SCAN gives TaTe2H (space group R3m) (remark: doubtful: it includes the strain energy of another functional's geometry) an energy of formation of -0.4 eV/atom. optPBE-vdW gives Y2C (space group Cmcm) an energy of formation of -0.3 eV/atom. PBEsol gives In2AlBP4 (space group Amm2) an energy of formation of -0.1 eV/atom. HSE06+D3(BJ) predicts that V8Te3Se (space group I4mm) has an energy of formation of -0.3 eV/atom. PET-OMat-S (machine-learned potential) gives BeCdHgS3 (space group P3m1) an energy of formation of -0.5 eV/atom. vdW-DF2 gives PtNi2Ge4 (space group R-3m) (remark: doubtful: it includes the strain energy of another functional's geometry) an energy of formation of 0.1 eV/atom. LDA gives MgCa4O5 (space group I4/m) (remark: doubtful: it includes the strain energy of another functional's geometry) an energy of formation of -3.1 eV/atom. mBEEF predicts that SrSnP2O8 (space group C2/m) has an energy of formation of -2.7 eV/atom. LDA predicts that TiPt2Ge3 (space group Pm) (remark: doubtful: it includes the strain energy of another functional's geometry) has an energy of formation of -0.4 eV/atom. HSE06 predicts that BaMgCu (space group P4/nmm) has an energy of formation of 0.0 eV/atom. r2SCAN gives LaAuO2 (space group R-3m) an energy of formation of -2.4 eV/atom. LDA gives Ba2SrCaS4 (space group P2/m) (remark: doubtful: it includes the strain energy of another functional's geometry) an energy of formation of -2.2 eV/atom.